Calculated properties

Within hybrid DFT (HSE06), Rh on Mg's site in MgZnSe2 [P-4m2] (an ordered alloy) is found to have a minimum Rh–Se interatomic distance in charge state -1 of 2.50 angstrom and a Rh displacement from the ideal lattice site, charge state -1 of 0.28 angstrom.